Computed values

Ga₂InTlCl₈ (P3̄) was studied in r2SCAN+rVV10 shifted to the HSE06 gap, where its threshold energy for direct absorption of 1 per micrometer equals 4.62 eV, its theoretical onset energy in excess of the band gap Eg equals 0.02 eV, its threshold energy for direct absorption of 10 per micrometer equals 4.77 eV, its α_direct at λ = 589 nm equals 0.00 per μm and its η_max of an ideal 0.5 μm thick solar cell (direct transitions only) equals 0.0 %. Within r2SCAN shifted to the HSE06 gap, MnY₄OS₆ (P6₃mc) is found to have a threshold energy for direct absorption of 1 per micrometer of 3.26 eV, a theoretical onset energy in excess of the band gap Eg of 0.13 eV, a threshold energy for direct absorption of 10 per micrometer of 4.10 eV, an α_direct at λ = 589 nm of 0.00 per μm and a η_max of an ideal 0.5 μm thick solar cell (direct transitions only) of 2.3 %.